Simulation summary

crystal	system	theory	remark	O K-edge XANES onset energy at σ = 0.25 Mb [eV]	O K-edge XAS centroid (528–548 eV) [eV]	photon energy of the 1st of 2 absorption maxima at the oxygen K edge [eV]	energy position of oxygen K-edge XANES peak 2 of 2 [eV]
amorphous phase of InGaZnO4 (3 K/ps quench)	O atom (neighbours Ga at 1.82 Å (which has 4 O), Zn at 1.98 Å (5 O), Zn at 2.03 Å (4 O), In at 2.24 Å (6 O); 2.3 Å from the defect) at an O vacancy (charge +2; the missing O was bonded to 2 Ga and 2 Zn; nearest metals Ga at 2.1 Å, Zn at 2.2 Å, Zn at 2.3 Å, Ga at 2.3 Å and In at 3.4 Å), 1 eV line broadening, absolute energy scale set by the measured peak of ZnO	LAK with a full core hole on r2SCAN geometries	such values missed their lab check; a learned potential made the glass	531.92	539.05	534.7	540.8